amorphous hydrogenated silicon carbonitride (a-SiCN:H) containing 39 at.% hydrogen (Si36N22C28H54 model), reaction Si-N + H2O → Si-OH + H-N of one molecule with one Si-N bond, at one 1.72 Å bond picked as typical, with the attacked Si bonded to 4 N, and the leaving N to 3 Si at angles of 120° and 127° to the bond | r²SCAN+rVV10 (remark: not checked against measurements; the glass is a bond-switching model) | energy of the pre-reaction complex relative to the gas-phase molecule and the bare glass -0.39 eV
hydrogenated amorphous silicon carbide (a-SiC:H, 42 at.% H, Si40C44H60 cell), reaction Si-Si + H2O → Si-OH + H-Si of one molecule with one Si-Si bond, at one 2.4 Å bond picked as typical, with the attacked Si bonded to 1 H, 1 C and 2 Si, and the leaving Si to 3 C and 1 Si at angles of 89°, 111° and 119° to the bond | rev-vdW-DF2 on r²SCAN+rVV10 geometries (remark: not checked against measurements; the glass is a bond-switching model) | energy of the pre-reaction complex relative to the gas-phase molecule and the bare glass -0.43 eV
amorphous SiOCN with 11% H (modelled as Si40O40N18C10H14), reaction Si-N + NH3 → Si-NH2 + H-N of one molecule with one Si-N bond, at one 1.8 Å bond picked for a low transition state, with the attacked Si bonded to 1 O, 2 N and 1 C, and the leaving N to 3 Si at angles of 111° and 131° to the bond | r²SCAN+rVV10 (remark: not checked against measurements; the glass is a bond-switching model; other bonds change too) | energy of the pre-reaction complex relative to the gas-phase molecule and the bare glass -0.39 eV
organosilicate glass (SiCOH) with CH3/Si = 1 (Si22C22O33H66 model), reaction Si-O + H2 → Si-H + H-O of one molecule with one Si-O bond, at one 1.64 Å bond picked as typical, with the attacked Si bonded to 2 O and 2 C, and the leaving O to 2 Si at an angle of 149° to the bond | r²SCAN on r²SCAN+rVV10 geometries (remark: not checked against measurements; the glass is a bond-switching model) | energy of the pre-reaction complex relative to the gas-phase molecule and the bare glass 0.12 eV